Simulation summary

thorium aluminum silicide (Th2AlSi2) [Immm, orthorhombic] was studied in r2SCAN, where its average volume of thorium atoms by Bader partitioning equals 24.3 Å^3, its average volume of aluminum atoms by Bader partitioning equals 15.6 Å^3 and its average volume of silicon atoms by Bader partitioning equals 23.7 Å^3.

Within r2SCAN, AuAsTeO6 [P-31c, trigonal] is found to have an average volume of gold atoms by Bader partitioning of 22.1 Å^3, an average volume of arsenic atoms by Bader partitioning of 6.2 Å^3, an average volume of tellurium atoms by Bader partitioning of 9.0 Å^3 and an average volume of oxygen atoms by Bader partitioning of 13.4 Å^3.

TiRuIrGa intermetallic [F-43m, cubic] was studied in r2SCAN, where its average volume of titanium atoms by Bader partitioning equals 8.6 Å^3, its average volume of ruthenium atoms by Bader partitioning equals 16.7 Å^3, its average volume of iridium atoms by Bader partitioning equals 19.8 Å^3 and its average volume of gallium atoms by Bader partitioning equals 10.9 Å^3.

Within r2SCAN, PdPt4Ag intermetallic [P4/mmm, tetragonal] is found to have an average volume of palladium atoms by Bader partitioning of 13.8 Å^3, an average volume of platinum atoms by Bader partitioning of 16.1 Å^3 and an average volume of silver atoms by Bader partitioning of 14.7 Å^3.

francium potassium cerium fluoride (Fr2KCeF6) [Fm-3m, cubic] was studied in r2SCAN+U, where its average volume of francium atoms by Bader partitioning equals 41.9 Å^3, its average volume of potassium atoms by Bader partitioning equals 18.4 Å^3, its average volume of cerium atoms by Bader partitioning equals 17.7 Å^3 and its average volume of fluorine atoms by Bader partitioning equals 18.2 Å^3.

Rb2KAsO4 [I-42m, tetragonal] was studied in r2SCAN, where its average volume of rubidium atoms by Bader partitioning equals 26.6 Å^3, its average volume of potassium atoms by Bader partitioning equals 23.1 Å^3, its average volume of arsenic atoms by Bader partitioning equals 8.3 Å^3 and its average volume of oxygen atoms by Bader partitioning equals 20.0 Å^3.

NaCaAsO4 [Pnma, orthorhombic] was studied in r2SCAN, where its average volume of sodium atoms by Bader partitioning equals 8.5 Å^3, its average volume of calcium atoms by Bader partitioning equals 12.4 Å^3, its average volume of arsenic atoms by Bader partitioning equals 7.9 Å^3 and its average volume of oxygen atoms by Bader partitioning equals 17.6 Å^3.

Ta3Be2 intermetallic [P4/mbm, tetragonal] was studied in r2SCAN, where its average volume of tantalum atoms by Bader partitioning equals 17.5 Å^3 and its average volume of beryllium atoms by Bader partitioning equals 7.5 Å^3.